First-principles data

orthorhombic As₂Pd₃Pt (Cmc2₁, #36) | r2SCAN | CIELAB lightness L* 79 | a* 1 | CIE 1976 b* coordinate 1 | C*ab 2
rhombohedral ClHIPa (R3m, #160) | r²SCAN+rVV10 | CIELAB lightness L* 39 | a* -2 | CIE 1976 b* coordinate -9 | C*ab 9